DFT results

| formula | symmetry | system | method | calculated band gap [eV] | expt. |
|---|---|---|---|---|---|
| hexagonal Mo2SSe3 | #187 | - | PBE+D3(BJ) | 0.38 | - |
| tetragonal O2Ti | #136 | in the GeO2 lattice | DFT-PBEsol | 1.98 | unstrained O2Ti (rutile, P42/mnm): band gap 3.1 eV |
| PbSSeSn | - | 2D sheet | HSE06@PBE | 1.66 | - |
| monoclinic NiPdSi2Ti2 | #11 | - | RPBE | 0.00 | - |
| hexagonal La2MgPb | #194 | - | DFT-PBEsol | 0.00 | - |
| HfPtS4 | P2/m | - | GW (G₀W₀@PBE) | 1.49 | - |
| tetragonal C5Si3Ta2 | #119 | +1.6% biaxial strain in (001), no Poisson relaxation | DFT-PBEsol | 0.00 | - |
| calcite-type GaBO3 | R-3c | +3% biaxial strain in the (0001) plane | HSE06@PBE | 5.38 | - |